First-principles data

We ran ωB97M-V//ωB97X-D3(BJ) on gaseous TaCpCl4 (name: tetrachloro(cyclopentadienyl)tantalum) and found that its change in the cation's energy on relaxing from the neutral's geometry is -0.79 eV and its change in the anion's energy on relaxing from the neutral's geometry is -0.23 eV.
We ran ωB97M-V//ωB97X-D3(BJ) on gaseous SnClBr2 (name: dibromochlorotin) and found that its change in the cation's energy on relaxing from the neutral's geometry is -0.92 eV and its change in the anion's energy on relaxing from the neutral's geometry is -0.73 eV.
When gaseous TaO(OH) (name: hydroxooxotantalum) is calculated with ωB97M-V//ωB97X-D3(BJ) (remark: spin-contaminated), the change in the cation's energy on relaxing from the neutral's geometry is -0.13 eV and the change in the anion's energy on relaxing from the neutral's geometry is -0.17 eV.
We ran ωB97M-V//ωB97X-D3(BJ) on gaseous 1-C6H12 (name: 1-hexene) and found that its change in the cation's energy on relaxing from the neutral's geometry is -0.31 eV.